First-principles data

Formula & Symmetry & Case & Functional & Remark & Result \\
\hline
OsHBr2Cl4 & C2/m, no. 12 & - & HSE06+D3 & - & largest spin moment on one atom 2.086 μB \\
Sb4S3Se2Te & P3m1, no. 156 & under uniaxial strain of -0.75% in the [1-100] direction & HSE06+D3 & - & mean transverse strain 0.244 % \\
Ta-Nb-W-Ag compound Ta3NbW2Ag2 & Pmm2, no. 25 & - & MACE-MPA-0 (machine-learned potential) & doubtful: it relaxed to a cell whose proportions differ from the given one's by over 8%; without LO-TO splitting & highest zone-center phonon 180 cm-1 \\
Fe-Rh-Pt compound FeRhPt & P4/nmm, no. 129 & - & LDA & doubtful: it includes the strain energy of another functional's geometry & formation energy -0.1 eV/atom \\
GeC & R3m, no. 160 & - & PBEsol & - & electron effective mass 0.42 m_e \\
cadmium ruthenium oxide (Cd2Ru3O8) & C2/m, no. 12 & - & HSEsol & - & magnetic moment 0.3 μB/atom \\
C8H6S2 & P21/c, no. 14 & - & r2SCAN+D3(BJ) & - & shear modulus (Hill average) 3.01 GPa; Young's modulus (Hill average) 8.28 GPa; Poisson's ratio (Hill average) 0.375 \\
BaTaP2 & R-3m & - & r²SCAN & - & formation energy -0.9 eV/atom \\